{"formula": "PdBaN", "sg": "P42/mmc, #131", "xc": "r²SCAN", "mean Bader basin volume (Ba) [Å³]": 24.9, "mean Bader basin volume (Pd) [Å³]": 24.5, "mean Bader basin volume (N) [Å³]": 13.5}
{"formula": "V2CoPd6", "sg": "Fmmm", "xc": "r²SCAN", "mean Bader basin volume (V) [Å³]": 9.8, "mean Bader basin volume (Co) [Å³]": 11.4, "mean Bader basin volume (Pd) [Å³]": 16.2}